Simulation summary

According to PET-OMat-S (machine-learned potential), CoGe₂NiTi₂ in Pmn2₁ (biaxially strained by -1.2% in the (001) plane) has a V/N of 14 Å³/atom.
According to GW (G0W0 from PBE), Cu2InGaO4 in P-3m1 (+1.5% uniaxial strain along [0001], other dimensions held) has a calculated smallest direct gap of 2.087 eV.
At the Stillinger-Weber (force field) level, ordered HgS₀.₆Se₀.₄ in R3m shows a bulk modulus B of 61 GPa.
According to DFT (r2SCAN), Al₂Ni in I4/mmm (remark: doubtful: it includes the strain energy of another functional's geometry) has a heat of formation of -0.4 eV/atom.
At the LDA (VWN) level, ZrTe₂ (zirconium ditelluride) in P3̄m1 (+1.5% (0001) biaxial strain, out-of-plane dimension fixed) shows a density of states within about 0.2 eV of the Fermi energy of 0.330 states/eV per atom and an avg. Fermi velocity v_F of 4.941 10⁵ m/s.
At the DFT (PBEsol) level, BaBi₄Mg₄Sr in P3̄m1 (uniaxially strained by +2.4% along [11̄00]) (remark: doubtful: the gap is so narrow that the bands may be inverted) shows an orientationally averaged effective hole mass (harmonic average) of 0.067 m0.
At the MS2 level, LaMgO₄Y in I4mm (at p = 4 GPa) shows a conduction-band effective mass of 0.52 m0.
According to DFT (PBE), Al₂Cu in Immm has a unit cell dimension a of 2.810 Å, a b-axis lattice constant of 3.800 Å, a c of 8.274 Å, a density of 4.417 g/cm^3 and a mean distance to the closest neighbouring atom of 2.700 Å. When Al2Cu (θ, I4/mcm) is measured, the density is 4.36 g/cm³.
At the DFT (PBE) level, AlGaN₃Y in Cm (uniaxially strained by +1.5% along [001]) shows a V/N of 13 Å³/atom.
At the SevenNet-0 (machine-learned potential) level, ZrZn3 in Pm-3m shows a wavenumber of the lowest-lying optical phonon at the Brillouin zone centre (negative if imaginary) of 92.99 cm⁻¹.
According to DFT (PBEsol), LiCr3O8 in Pnnm (remark: not the ground state) has a conduction-band effective mass of 1.09 m0.
According to MACE-MPA-0 (machine-learned potential), CaO₆SnTi₂ in Amm2 has a Voigt–Reuss–Hill shear modulus of 44.37 GPa, a Hill-averaged Young's modulus of 111.7 GPa, a polycrystalline Poisson's ratio ν (Hill average) of 0.259, a v_L (polycrystal) of 5.620 km/s, an aggregate shear-wave velocity V_S of 3.205 km/s and a Debye temperature Θ_D from the average sound velocity of 445.6 K.